{"compound": "the reaction AlH2(N(CH3)2)* → AlH(N(CH3)2)* + H* on Al/Co-terminated CoAl(110)", "method": "harmonic transition-state theory on rev-vdW-DF2", "remark": "this method missed its lab check on barriers", "log10 of the forward rate constant in s⁻¹ (200 °C)": 13.0, "log10 of the forward rate constant in s⁻¹ (300 °C)": 13.1, "log10 of the forward rate constant in s⁻¹ (400 °C)": 13.1, "log10 of the backward rate constant in s⁻¹ (300 °C, per site at unit coverages)": 11.7, "log10 of the reaction probability per collision from the gas (300 °C)": 0.0}
{"compound": "S solute at the fcc Cu Σ7 (321)[-111] STGB", "system": "with 1.05 solute atoms per square nanometre", "method": "r2SCAN", "remark": "this method missed its lab check", "segregation energy from its most stable site in bulk Cu (negative if bound) (most stable site) [eV]": -1.09}
{"compound": "gas-phase elimination of an atomic oxygen anion from ZrOCl2⁻ to leave ZrCl2", "method": "ωB97M-V//ωB97X-D3(BJ)", "remark": "not checked against measurements", "dissociation energy at 0 K [eV]": 8.09}
{"compound": "amorphous TiO2 surface with an OH density of 4.1 nm⁻²", "system": "reaction Ru(tmm)(CO)3 → Ru(tmm)(CO)2* + CO (Ru(tmm)(CO)3 = tricarbonyl(trimethylenemethane)ruthenium) at a full inhibitor layer of bis(dimethylamino)dimethylsilane (bound by SiMe2(NMe2)2 + H* → SiC4H12N* + C2H7N; 2.0 per nm²), slab cell with a surface area of 1.46 nm²", "method": "r2SCAN+rVV10", "remark": "one patch of a glass that a learned potential made", "reacting Ru-O distance at the transition state [Å]": 2.63, "reacting Ru-C distance at the transition state [Å]": 2.53}
{"compound": "amorphous InGaZnO4 of low density (5.24 g/cm³)", "system": "O atom (bonded to 2 In and 2 Zn; 3.53 Å from the defect) at interstitial H (charge +1; as a hydroxyl; nearest metals Zn at 2.5 Å, Zn at 2.6 Å, Zn at 2.6 Å, In at 2.7 Å and In at 3.2 Å)", "method": "r2SCAN", "remark": "such values missed their lab check; a learned potential made the glass; includes a lasting rearrangement of the glass", "quadrupole coupling C_Q of ¹⁷O [MHz]": -1.57, "field-gradient asymmetry η": 0.69}
{"compound": "RuF3* on RuAl(100) (Al-terminated) with 7.4 C per nm² pre-adsorbed", "system": "lateral cell area: 1.07 nm²", "method": "optB88-vdW//rev-vdW-DF2", "remark": "the same calculation in rev-vdW-DF2 missed its lab check on clean surfaces; the surface itself rearranges; the layer rearranges into a lower form than its reference; the layer has a lower arrangement that the search missed; the search may have missed a lower arrangement of the layer", "adsorption energy (negative if bound) [eV]": -6.76}
{"compound": "amorphous indium gallium zinc oxide with an atomic ratio of In:Ga:Zn = 5:1:3", "system": "In atom (bonded to 6 O; 2.53 Å from the defect) (the lower in shift of 2 such) at interstitial H (charge +1; as a hydroxyl; nearest metals In at 2.5 Å, In at 2.5 Å, In at 3.0 Å, In at 3.0 Å and In at 3.0 Å)", "method": "r2SCAN", "remark": "not checked against measurements; a learned potential made the glass; without the cell's charged background, about 0.2 eV higher per unit of positive charge; with the core hole its sign may differ", "initial-state In 1s binding-energy shift (relative to its element's mean in the defect-free film) [eV]": -0.15, "initial-state In 1s binding-energy shift (relative to the same atom without the defect) [eV]": -0.07}
{"compound": "oxygen vacancy (V_O) close to the interface of arsenic-terminated In0.5Ga0.5As(001) with Al2O3", "system": "2.8 Å into the amorphous Al2O3 from interface 1, the upper As-terminated (001) face of In0.5Ga0.5As against Al2O3, at a site bonded to 3 Al, Fermi level at the VBM of In0.5Ga0.5As, against O2 molecules", "method": "r2SCAN", "remark": "one site in one model; not checked against measurements", "formation energy (charge 0) [eV]": 6.61}
{"compound": "hexagonal GaN", "system": "hydrogen–silicon defect pair (H_i–Si_Ga), charge 0, Cs symmetry, local vibrational mode: the 9th highest of 11, in a phonon gap", "method": "r2SCAN", "share of the mode's kinetic energy (on a Ga 1.94 Å from the defect's H)": 0.03, "angle of the motion from the c axis (for the defect's Si) [degrees]": 45}
{"compound": "the gas-phase ion-pair formation e⁻ + FeI2(CO)2 → FeI(CO)2⁺ + I⁻ + e⁻", "method": "PBE0-D3(BJ)//ωB97X-D3(BJ)", "remark": "not checked against measurements; a ground state's spin is unsure", "thermochemical threshold energy at 0 K [eV]": 6.92}
{"compound": "amorphous In-Ga oxide (In:Ga = 1:2)", "system": "In atom (bonded to 5 O; 3.94 Å from the defect) at an O vacancy (charge 0; the missing O was bonded to 4 Ga; nearest metals Ga at 1.8 Å, Ga at 2.1 Å, Ga at 2.3 Å, Ga at 2.3 Å and Ga at 3.2 Å)", "method": "LAK on r2SCAN geometries", "remark": "such values missed their lab check, which had only other elements; a learned potential made the glass", "quadrupole coupling C_Q of ¹¹⁵In [MHz]": -287}
{"compound": "clean Ru(0001)", "system": "tetrakis(ethylmethylamido)hafnium adsorbed on a full inhibitor layer of acetylacetone (enol) (bound by Hacac → C5H7O2* + ½ H2; 2.5 per nm²), less one molecule per cell,, surface cell area 1.57 nm², p = 10 Pa", "method": "transition-state theory on rev-vdW-DF2//r2SCAN+rVV10", "remark": "not checked against measurements; with estimated vibrations", "log10 of the equilibrium fractional coverage by the intact molecule, ignoring reactions (250 °C)": -6.7}
{"compound": "PF5 on hydroxylated α-cristobalite SiO2(101) with 4.9 Q3 silanols per nm²", "system": "molecular adsorbate, areal density 0.61 nm⁻²", "method": "ωB97M-V//r2SCAN+rVV10", "remark": "the same calculation in r2SCAN+rVV10 missed its lab check; at best metastable, as a reacted form is lower in r2SCAN+rVV10", "adsorption energy (negative if bound) [eV]": -0.55}
{"compound": "(111) surface of rhodium carrying 1.0 Br per nm² on the terrace", "system": "etch step *Rh + *Br → RhBr(g) (the Rh is an adatom, and takes Br from the terrace), A = 0.99 nm² per surface cell", "method": "r2SCAN+rVV10", "remark": "not checked against measurements; r2SCAN+rVV10's magnetism here may be an artefact", "activation barrier (from the start of the path) [eV]": 0.19, "reverse barrier (from the adsorbed products) [eV]": 0.15}
{"compound": "gas-phase dissociation MnMe(CO) → Mn(CO) + CH3", "method": "CCSD(T)//ωB97X-D3(BJ)", "remark": "not checked against measurements; spin-contaminated; a structure keeps a stray imaginary mode; a ligand is only loosely held, with no true bond", "bond dissociation energy at 0 K [eV]": 1.85}
{"compound": "a free-standing (011) film of 6 cation layers cut from monoclinic (P21/c) ZrO2", "system": "bare", "method": "PBEsol in Quantum ESPRESSO on r2SCAN+rVV10 geometries", "remark": "not checked against measurements", "surface energy (mean of both faces) [J/m2]": 1.5}